Relaxed structures from a DFT study of O on S's site beside O on S's site across the layer in free-standing monolayer 2H-MoS2

They can include metastable forms and reference structures, such as a clean host or a free molecule. Learned potentials proposed many of the starting structures, and made any amorphous part.

A slab (Mo36O2S70, charge +1, net moment 1 μB), relaxed in HSE06:
108
Lattice="18.902 0 0 -9.451 16.3696 0 0 0 19" pbc="T T F"
S 3.084 1.832 7.961
S 6.28 1.822 7.959
S 9.451 1.821 7.956
S 12.622 1.822 7.957
S 15.82 1.832 7.959
S -1.552 4.482 7.959
S 1.553 4.482 7.96
S 4.715 4.541 7.956
S 7.872 4.546 7.955
S 11.03 4.546 7.954
S 14.188 4.541 7.954
S -3.142 7.256 7.958
S 0.001 7.256 7.954
S 3.143 7.255 7.959
S 6.298 7.273 7.955
S 9.451 7.275 7.956
S 12.605 7.273 7.954
S -4.726 10.003 7.956
S -1.575 9.997 7.956
S 1.576 9.997 7.956
S 4.727 10.002 7.956
S 7.877 10.007 7.954
S 11.026 10.007 7.954
S -6.312 12.748 7.958
S -3.155 12.735 7.956
S 0 12.732 7.955
S 3.156 12.734 7.955
S 6.314 12.748 7.957
S 9.452 12.744 7.954
S -7.92 15.512 7.96
S -4.742 15.47 7.954
S -1.58 15.463 7.956
S 1.58 15.463 7.955
S 4.743 15.47 7.953
S 7.922 15.512 7.959
O 0.001 1.819 8.342
Mo 3.124 0.015 9.5
Mo 6.288 0.003 9.501
Mo 9.451 0.002 9.5
Mo 12.615 0.003 9.499
Mo 15.779 0.015 9.498
Mo 0 0.143 9.499
Mo -1.453 2.657 9.499
Mo 1.454 2.658 9.5
Mo 4.693 2.729 9.501
Mo 7.867 2.728 9.501
Mo 11.036 2.728 9.5
Mo 14.209 2.729 9.499
Mo -3.133 5.428 9.5
Mo 0 5.426 9.5
Mo 3.134 5.428 9.501
Mo 6.294 5.452 9.502
Mo 9.451 5.455 9.501
Mo 12.609 5.452 9.5
Mo -4.72 8.177 9.5
Mo -1.571 8.171 9.501
Mo 1.572 8.171 9.501
Mo 4.721 8.177 9.501
Mo 7.874 8.185 9.501
Mo 11.029 8.185 9.501
Mo -6.305 10.92 9.5
Mo -3.151 10.912 9.501
Mo 0 10.91 9.501
Mo 3.152 10.912 9.5
Mo 6.306 10.92 9.5
Mo 9.451 10.922 9.5
Mo -1.578 13.643 9.501
Mo 1.579 13.643 9.5
Mo -7.891 13.669 9.5
Mo -4.735 13.652 9.501
Mo 4.736 13.652 9.499
Mo 7.892 13.669 9.499
O 0 1.819 10.657
S 3.083 1.832 11.041
S 6.28 1.822 11.044
S 9.452 1.821 11.045
S 12.623 1.822 11.042
S 15.82 1.832 11.039
S -1.552 4.481 11.04
S 1.552 4.482 11.041
S 4.715 4.541 11.047
S 7.873 4.545 11.047
S 11.031 4.545 11.046
S 14.188 4.54 11.045
S -3.142 7.255 11.043
S 0 7.255 11.047
S 3.143 7.256 11.044
S 6.298 7.273 11.047
S 9.452 7.275 11.046
S 12.605 7.273 11.046
S -4.726 10.003 11.045
S -1.575 9.997 11.045
S 1.576 9.997 11.045
S 4.727 10.003 11.045
S 7.877 10.008 11.046
S 11.026 10.008 11.046
S -6.313 12.748 11.043
S -3.155 12.735 11.045
S 0.001 12.732 11.046
S 3.157 12.735 11.044
S 6.314 12.749 11.042
S 9.451 12.745 11.045
S -7.921 15.513 11.039
S -4.742 15.47 11.047
S -1.58 15.463 11.045
S 1.581 15.464 11.044
S 4.743 15.47 11.045
S 7.921 15.513 11.038

A slab (Mo36O2S70, charge -1, net moment 1 μB), relaxed in HSE06:
108
Lattice="18.902 0 0 -9.451 16.3696 0 0 0 19" pbc="T T F"
S 3.079 1.833 7.957
S 6.277 1.821 7.958
S 9.452 1.821 7.958
S 12.624 1.823 7.958
S 15.822 1.832 7.958
S -1.555 4.481 7.959
S 1.552 4.479 7.958
S 4.714 4.54 7.955
S 7.87 4.545 7.956
S 11.03 4.544 7.956
S 14.189 4.542 7.954
S -3.142 7.253 7.957
S 0.001 7.253 7.956
S 3.141 7.253 7.958
S 6.297 7.271 7.956
S 9.451 7.275 7.956
S 12.604 7.273 7.956
S -4.726 10.003 7.958
S -1.576 9.996 7.958
S 1.576 9.994 7.958
S 4.728 10.003 7.958
S 7.875 10.007 7.956
S 11.026 10.006 7.956
S -6.316 12.749 7.957
S -3.157 12.734 7.958
S 0.001 12.732 7.957
S 3.157 12.736 7.958
S 6.317 12.748 7.958
S 9.453 12.744 7.954
S -7.922 15.51 7.96
S -4.745 15.472 7.956
S -1.583 15.465 7.958
S 1.582 15.464 7.958
S 4.748 15.473 7.956
S 7.923 15.513 7.959
O 0.002 1.821 8.339
Mo 3.122 0.017 9.5
Mo 6.285 0.005 9.5
Mo 9.451 0.002 9.5
Mo 12.617 0.005 9.5
Mo 15.782 0.017 9.5
Mo 0.001 0.142 9.499
Mo -1.453 2.658 9.499
Mo 1.456 2.659 9.499
Mo 4.69 2.728 9.5
Mo 7.866 2.727 9.5
Mo 11.036 2.727 9.5
Mo 14.21 2.731 9.5
Mo 0.001 5.423 9.5
Mo 3.133 5.426 9.5
Mo 15.766 5.428 9.5
Mo 6.293 5.451 9.501
Mo 9.451 5.454 9.501
Mo 12.608 5.452 9.5
Mo -4.719 8.176 9.5
Mo -1.573 8.169 9.5
Mo 1.572 8.169 9.5
Mo 4.719 8.176 9.5
Mo 7.874 8.185 9.501
Mo 11.027 8.185 9.501
Mo -6.305 10.922 9.5
Mo -3.152 10.912 9.501
Mo 0 10.909 9.501
Mo 3.153 10.912 9.5
Mo 6.305 10.921 9.5
Mo 9.45 10.921 9.5
Mo -1.578 13.643 9.501
Mo 1.579 13.643 9.5
Mo -4.738 13.651 9.5
Mo 4.738 13.652 9.5
Mo 7.896 13.667 9.5
Mo 11.008 13.666 9.5
O 0.002 1.82 10.659
S 3.079 1.832 11.042
S 6.277 1.822 11.043
S 9.452 1.821 11.043
S 12.624 1.823 11.042
S 15.823 1.832 11.041
S -1.554 4.481 11.04
S 1.552 4.478 11.042
S 4.713 4.54 11.045
S 7.87 4.545 11.045
S 11.03 4.543 11.045
S 14.189 4.542 11.046
S -3.142 7.253 11.043
S 0 7.252 11.044
S 3.141 7.253 11.043
S 6.297 7.271 11.045
S 9.451 7.275 11.045
S 12.604 7.272 11.044
S -4.727 10.003 11.043
S -1.576 9.996 11.043
S 1.576 9.994 11.043
S 4.728 10.003 11.043
S 7.875 10.008 11.045
S 11.026 10.007 11.044
S -6.316 12.749 11.043
S -3.157 12.734 11.043
S 0.001 12.733 11.044
S 3.157 12.736 11.043
S 6.317 12.749 11.043
S 9.452 12.745 11.046
S -7.922 15.511 11.04
S -4.745 15.472 11.044
S -1.583 15.465 11.043
S 1.583 15.464 11.043
S 4.748 15.473 11.044
S 7.923 15.513 11.04
